Calculated properties

crystal & case & theory & remark & result \\
\hline
a-InGaZnO₄ (low density, 4.75 g/cc) & Ga atom (neighbours O at 1.81, 1.89 and 1.97 Å; H at 1.53 Å; nearest metal In at 3.09 Å; 1.53 Å from the defect) at interstitial H (charge -1; as H on metal; nearest metals Ga at 1.5 Å, Ga at 3.2 Å and In at 4.0 Å) & r2SCAN meta-GGA & such values missed their lab check; a learned potential made the glass; usually not the lowest form at this charge & quadrupole coupling C_Q of ⁷¹Ga -37.3 MHz; field-gradient asymmetry η 0.72 \\
amorphous In-Ga-Zn oxide (In:Ga:Zn = 4:1:1) & Ga atom (neighbours O at 1.87, 1.90, 1.92 and 2.01 Å; H at 1.78 Å; nearest metal Ga at 3.13 Å; 1.78 Å from the defect) at an O vacancy holding one H (charge -1; as H on metal; the missing O was bonded to 1 In and 2 Ga; nearest metals Zn at 1.7 Å, In at 1.8 Å, In at 2.3 Å, In at 2.4 Å and Ga at 3.5 Å) & HSE06 on r2SCAN geometries & such values missed their lab check; a learned potential made the glass; metals trap two of the electrons, and in HSE06 such forms are almost never as stable as charge +1 & quadrupole coupling C_Q of ⁷¹Ga 9.5 MHz; field-gradient asymmetry η 0.46 \\
Ga₂O₃ (amorphous) & Ga atom (bonded to 4 O; 3.47 Å from the defect) at an O vacancy (charge +2; the missing O was bonded to 2 Ga; nearest metals Ga at 2.4 Å, Ga at 2.7 Å, Ga at 3.0 Å, Ga at 3.3 Å and Ga at 3.5 Å) & r2SCAN meta-GGA & such values missed their lab check; a learned potential made the glass & quadrupole coupling C_Q of ⁷¹Ga -12.7 MHz; field-gradient asymmetry η 0.51 \\
a-GaZnO (Ga:Zn = 1:2) & Ga atom (bonded to 4 O; 3.65 Å from the defect) at an O vacancy holding one H (charge -1; as H on metal; the missing O was bonded to 2 Ga and 2 Zn; nearest metals Ga at 1.8 Å, Zn at 2.6 Å, Zn at 2.8 Å, Zn at 3.3 Å and Zn at 3.4 Å) & LAK on r2SCAN geometries & such values missed their lab check; a learned potential made the glass; metals trap two of the electrons, and in HSE06 such forms are almost never as stable as charge +1; includes a lasting rearrangement of the glass & quadrupole coupling C_Q of ⁷¹Ga 19.7 MHz \\
amorphous multicomponent oxide with In, Ga and Zn cations in a mole ratio of 2:1:3 & Ga atom (bonded to 4 O; 2.01 Å from the defect) at an O vacancy (charge 0; the missing O was bonded to 1 In, 1 Ga and 2 Zn; nearest metals Zn at 1.7 Å, In at 1.7 Å, Ga at 2.0 Å, Zn at 2.4 Å and Zn at 3.5 Å) & LAK on r2SCAN geometries & such values missed their lab check; a learned potential made the glass; it may ionize in a larger cell; includes a lasting rearrangement of the glass & quadrupole coupling C_Q of ⁷¹Ga 18.5 MHz \\
a-InGaO (In:Ga = 1:2) & Ga atom (bonded to 6 O; 3.72 Å from the defect) at an O vacancy (charge 0; the missing O was bonded to 2 In and 1 Ga; nearest metals Ga at 1.6 Å, In at 1.9 Å, In at 2.4 Å, Ga at 3.0 Å and Ga at 3.4 Å) & HSE06 on r2SCAN geometries & such values missed their lab check; a learned potential made the glass & quadrupole coupling C_Q of ⁷¹Ga -23.3 MHz \\
a-InGaO (In:Ga = 1:1) & Ga atom (bonded to 4 O; 3.95 Å from the defect) at an O vacancy holding two H (charge 0; as two H on metals; the missing O was bonded to 1 In and 2 Ga; nearest metals Ga at 1.9 Å, Ga at 2.0 Å, In at 2.2 Å, In at 3.5 Å and Ga at 3.7 Å) & r2SCAN meta-GGA & such values missed their lab check; a learned potential made the glass & quadrupole coupling C_Q of ⁷¹Ga 8.4 MHz; field-gradient asymmetry η 0.39 \\
amorphous In-Ga-Zn oxide (In:Ga:Zn = 3:2:1) & Ga atom (bonded to 4 O; 3.00 Å from the defect) at an O vacancy holding one H (charge -1; as H on metal; the missing O was bonded to 2 In and 2 Ga; nearest metals Ga at 2.0 Å, In at 2.1 Å, In at 2.2 Å, Ga at 2.2 Å and In at 3.5 Å) & HSE06 on r2SCAN geometries & such values missed their lab check; a learned potential made the glass; metals trap two of the electrons, and in HSE06 such forms are almost never as stable as charge +1 & quadrupole coupling C_Q of ⁷¹Ga -15.1 MHz \\
a-GaZnO (Ga:Zn = 5:1) & Ga atom (bonded to 4 O at 1.82 to 1.86 Å) (the highest in coupling of 3 such), defect-free, quenched sample 1 & HSE06 on r2SCAN geometries & such values missed their lab check; a learned potential made the glass & quadrupole coupling C_Q of ⁷¹Ga 10.4 MHz \\
amorphous multicomponent oxide with In, Ga and Zn cations in a mole ratio of 4:2:3 & Ga atom (bonded to 4 O at 1.83 to 1.94 Å), defect-free, quenched sample 5 & LAK on r2SCAN geometries & such values missed their lab check; a learned potential made the glass & quadrupole coupling C_Q of ⁷¹Ga 15.8 MHz \\
amorphous multicomponent oxide with In, Ga and Zn cations in a mole ratio of 1:1:2 & Ga atom (bonded to 4 O at 1.83 to 1.86 Å), defect-free, quenched sample 5 & HSE06 on r2SCAN geometries & such values missed their lab check; a learned potential made the glass & quadrupole coupling C_Q of ⁷¹Ga 8.3 MHz \\
amorphous multicomponent oxide with In, Ga and Zn cations in a mole ratio of 2:3:1 & Ga atom (bonded to 4 O; 3.48 Å from the defect) at an O vacancy (charge +2; the missing O was bonded to 1 In and 2 Ga; nearest metals In at 2.1 Å, Ga at 2.3 Å, Ga at 2.5 Å, Ga at 2.6 Å and Ga at 3.5 Å) & HSE06 on r2SCAN geometries & such values missed their lab check; a learned potential made the glass & quadrupole coupling C_Q of ⁷¹Ga -24.6 MHz \\
amorphous In-Ga-Zn oxide (In:Ga:Zn = 3:1:2) & Ga atom (neighbours O at 1.94, 1.99, 1.99, 2.11 and 2.13 Å; H at 1.71 Å; nearest metal Ga at 2.87 Å; 1.71 Å from the defect) at an O vacancy holding two H (charge 0; as two H on metals; the missing O was bonded to 2 In and 1 Ga; nearest metals In at 1.8 Å, Ga at 2.1 Å, In at 2.4 Å, Ga at 3.1 Å and Zn at 3.4 Å) & r2SCAN meta-GGA & such values missed their lab check; a learned potential made the glass; includes a lasting rearrangement of the glass; the sign means little, as η is near 1 & quadrupole coupling C_Q of ⁷¹Ga 9.5 MHz; field-gradient asymmetry η 0.90 \\
a-GaZnO (Ga:Zn = 1:1) & Ga atom (bonded to 4 O at 1.80 to 1.86 Å), defect-free, quenched sample 2 & HSE06 on r2SCAN geometries & such values missed their lab check; a learned potential made the glass & quadrupole coupling C_Q of ⁷¹Ga 9.8 MHz \\
amorphous multicomponent oxide with In, Ga and Zn cations in a mole ratio of 1:2:1 & Ga atom (bonded to 4 O; to 5 O without the defect; 2.49 Å from the defect) at an O vacancy (charge 0; the missing O was bonded to 1 In, 2 Ga and 1 Zn; nearest metals In at 1.4 Å, Ga at 1.8 Å, Zn at 2.5 Å, Ga at 2.5 Å and Ga at 3.5 Å) & r2SCAN meta-GGA & such values missed their lab check; a learned potential made the glass & quadrupole coupling C_Q of ⁷¹Ga -11.6 MHz; field-gradient asymmetry η 0.73 \\
amorphous multicomponent oxide with In, Ga and Zn cations in a mole ratio of 5:1:6 & Ga atom (bonded to 5 O; 3.75 Å from the defect) at an O vacancy holding two H (charge 0; as two H on metals; the missing O was bonded to 1 In and 3 Zn; nearest metals Zn at 1.9 Å, Zn at 1.9 Å, In at 2.1 Å, Zn at 2.2 Å and In at 3.6 Å) & LAK on r2SCAN geometries & such values missed their lab check; a learned potential made the glass & quadrupole coupling C_Q of ⁷¹Ga -22.3 MHz \\
amorphous In-Ga oxide (In:Ga = 1:5) & Ga atom (bonded to 4 O; 3.75 Å from the defect) at an O vacancy holding one H (charge -1; as H on metal; the missing O was bonded to 3 Ga; nearest metals Ga at 1.6 Å, In at 1.8 Å, Ga at 2.1 Å, Ga at 3.1 Å and Ga at 3.4 Å) & LAK on r2SCAN geometries & such values missed their lab check; a learned potential made the glass; metals trap two of the electrons, and in HSE06 such forms are almost never as stable as charge +1; the sign means little, as η is near 1 & quadrupole coupling C_Q of ⁷¹Ga 17.6 MHz \\
amorphous multicomponent oxide with In, Ga and Zn cations in a mole ratio of 1:3:6 & Ga atom (bonded to 4 O; 2.73 Å from the defect) (the higher in coupling of 2 such) at an O vacancy holding two H (charge +2; as one H on metal and a hydroxyl; the missing O was bonded to 1 Ga and 3 Zn; nearest metals Ga at 1.7 Å, Zn at 2.0 Å, Zn at 2.1 Å, Zn at 2.4 Å and Ga at 3.3 Å) & HSE06 on r2SCAN geometries & such values missed their lab check; a learned potential made the glass; includes a lasting rearrangement of the glass & quadrupole coupling C_Q of ⁷¹Ga 13.5 MHz \\
amorphous multicomponent oxide with In, Ga and Zn cations in a mole ratio of 1:3:2 & Ga atom (bonded to 5 O; to 6 O without the defect; 3.85 Å from the defect) at interstitial H (charge -1; as a hydroxyl; nearest metals Zn at 2.4 Å, In at 2.7 Å, Ga at 2.7 Å, Zn at 2.7 Å and In at 2.8 Å) & r2SCAN meta-GGA & such values missed their lab check; a learned potential made the glass; metals trap two of the electrons, and in HSE06 such forms are almost never as stable as charge +1; includes a lasting rearrangement of the glass & quadrupole coupling C_Q of ⁷¹Ga 22.4 MHz; field-gradient asymmetry η 0.62 \\
a-InGaO (In:Ga = 2:1) & Ga atom (bonded to 6 O; 3.63 Å from the defect) at an O vacancy holding one H (charge +1; as H on metal; the missing O was bonded to 2 In and 1 Ga; nearest metals In at 2.0 Å, In at 2.1 Å, Ga at 2.8 Å, In at 3.1 Å and Ga at 3.2 Å) & HSE06 on r2SCAN geometries & such values missed their lab check; a learned potential made the glass; includes a lasting rearrangement of the glass & quadrupole coupling C_Q of ⁷¹Ga 24.7 MHz \\
amorphous multicomponent oxide with In, Ga and Zn cations in a mole ratio of 2:1:1 & Ga atom (bonded to 4 O; 3.86 Å from the defect) at interstitial H (charge -1; as H on metal; nearest metals In at 1.8 Å, Zn at 2.0 Å, In at 2.8 Å, In at 2.9 Å and Ga at 2.9 Å) & r2SCAN meta-GGA & such values missed their lab check; a learned potential made the glass; usually not the lowest form at this charge & quadrupole coupling C_Q of ⁷¹Ga 11.3 MHz; field-gradient asymmetry η 0.69 \\
amorphous In-Ga-Zn oxide (In:Ga:Zn = 3:1:1) & Ga atom (bonded to 5 O; 3.81 Å from the defect) at an O vacancy holding one H (charge -1; as H on metal; the missing O was bonded to 2 In and 2 Zn; nearest metals Ga at 1.6 Å, In at 1.6 Å, Zn at 2.1 Å, Ga at 3.2 Å and Zn at 3.4 Å) & HSE06 on r2SCAN geometries & such values missed their lab check; a learned potential made the glass; it may ionize in a larger cell; metals trap two of the electrons, and in HSE06 such forms are almost never as stable as charge +1 & quadrupole coupling C_Q of ⁷¹Ga 13.5 MHz \\
a-GaZnO (Ga:Zn = 2:1) & Ga atom (bonded to 4 O; 3.70 Å from the defect) at an O vacancy (charge 0; the missing O was bonded to 2 Ga and 2 Zn; nearest metals Ga at 1.4 Å, Ga at 1.6 Å, Zn at 2.1 Å, Zn at 2.6 Å and Ga at 3.4 Å) & LAK on r2SCAN geometries & such values missed their lab check; a learned potential made the glass & quadrupole coupling C_Q of ⁷¹Ga 30.1 MHz \\
amorphous multicomponent oxide with In, Ga and Zn cations in a mole ratio of 2:2:1 & Ga atom (bonded to 5 O at 1.86 to 2.06 Å) (the 2nd highest in coupling of 3 such), defect-free, quenched sample 5 & r2SCAN with semicore states & such values missed their lab check; a learned potential made the glass & quadrupole coupling C_Q of ⁷¹Ga -13.7 MHz \\